DFT results

TASK on r2SCAN geometries gives InAs (F-43m) with Y on 3.12% of the In sites (5.6×10²⁰ cm⁻³) (periodic array of neutral dopants, at the undoped r2SCAN+rVV10 lattice, no spin-orbit coupling) (remark: not checked against measurements) a mean energy of the Y d level in the conduction band (above the valence band edge) of 2.78 eV, a bottom of the Y d level in the conduction band (above the valence band edge) of 2.63 eV, a top of the Y d level in the conduction band (above the valence band edge) of 2.97 eV, a filling of the Y d level in the conduction band of 0.0 % and a share on Y of the Y d level in the conduction band of 34 %.